DFT results

* Mn3Al (I4/mmm, No. 139): DFT-r2SCAN incompressibility 100 GPa
* Gd3AlVS7 (P6_3, No. 173): DFT-r2SCAN incompressibility 65 GPa
* MgZnS2 (R3m, No. 160): DFT-r2SCAN incompressibility 68 GPa
* Ti3PtN (I4/mcm, No. 140): DFT-r2SCAN incompressibility 212 GPa
* GaSnSe2 (I4/mcm): r2SCAN+rVV10 incompressibility 40 GPa
* Pd6SnBi (P4/mmm, No. 123): DFT-r2SCAN incompressibility 151 GPa
* Mg8PdIn2 (I4/mmm, No. 139): DFT-r2SCAN incompressibility 50 GPa
* LuNi (Pnma, No. 62): DFT-r2SCAN incompressibility 96 GPa
* MgPd4Ga3 (R3): DFT-r2SCAN incompressibility 138 GPa
* Zr2Ni3Si4 (Cmce, No. 64): DFT-r2SCAN incompressibility 184 GPa
* FeIr4Al5 (P4/mmm): DFT-r2SCAN incompressibility 243 GPa
* Sr4NiSb3O12 (Im-3m, No. 229): r2SCAN+U incompressibility 148 GPa
* BaYGa3O7 (Cmm2, No. 35): DFT-r2SCAN incompressibility 103 GPa
* LaSn2Ge (P4/mmm, No. 123): DFT-r2SCAN incompressibility 63 GPa
* La6P2SeS3 (C2/m, No. 12): r2SCAN+rVV10 incompressibility 82 GPa
* YbCo2Ge2 (I4/mmm): DFT-r2SCAN incompressibility 100 GPa
* KNa2Sb (Fm-3m): r2SCAN+rVV10 incompressibility 22 GPa
* MoPd2 (Immm, No. 71): DFT-r2SCAN incompressibility 241 GPa
* Ca2PdIn6 (P-3m1, No. 164): DFT-r2SCAN incompressibility 54 GPa
* NaAgZr2F11 (P-1): DFT-r2SCAN incompressibility 31 GPa
* Ba3Cu2RuO9 (P-3m1): DFT-r2SCAN incompressibility 125 GPa
* BaSc2As2O (P4/mmm, No. 123): DFT-r2SCAN incompressibility 66 GPa
* Y3Ni2In3 (P-62m, No. 189): DFT-r2SCAN incompressibility 78 GPa
* Ti8AgZn3 (P4/mmm): DFT-r2SCAN incompressibility 122 GPa